DFT results

## B2 YRh (Pm3̄m)
DFT-PBEsol results
phonon-limited resistivity at 300 K along the best direction: 7.07 μΩ cm
ratio of the highest to the lowest resistivity by direction: 1.00
phonon-limited resistivity at 77 K by Ziman's formula: 1.36 μΩ cm
rise of the phonon-limited resistivity with temperature at 300 K: 0.349 % per K
Drude lifetime of the electrons at 300 K: 35.9 fs
plasma energy in PBEsol: 4.39 eV

## CdSnTeO6 (P312)
hybrid DFT (HSE06) results
theoretical band gap: 1.4 eV

## ScI3Cl2 (C2/m)
r2SCAN+rVV10 results
static permittivity: 6

## scandium aluminum oxide (Sc₃AlO) (Pm3̄m)
DFT (r2SCAN) results
net moment: 0.0 μB/atom